First-principles data

[r2SCAN] Ca3Mn3Sn2Ge (P-62m) (remark: the magnetic order is undecided): largest atomic moment = 4.29 μB, magnetisation = 0.00 T, size of the spin polarisation at Fermi level = 0.0 %, lead of parallel spins over the best other order = -134.6 meV per magnetic atom
[r2SCAN+U] BiMnO3 (Pnma): largest atomic moment = 3.39 μB, magnetisation = 0.77 T, lead of parallel spins over the best other order = 11 meV per magnetic atom; vs experiment: BiMnO3 (monoclinic perovskite, C2): ordered moment 3.2 μB (for Mn, 20 K, neutron powder diffraction); BiMnO3 (perovskite): saturation moment per atom 0.72 μB
[PBE] EuIn2 (Imma): largest atomic moment = 6.90 μB, magnetisation = 0.97 T, size of the spin polarisation at Fermi level = 48 %, lead of parallel spins over the best other order = 9 meV per magnetic atom
[PBE] MnTiF6 (R-3): largest atomic moment = 4.16 μB, magnetisation = 0.00 T, lead of parallel spins over the best other order = -6 meV per magnetic atom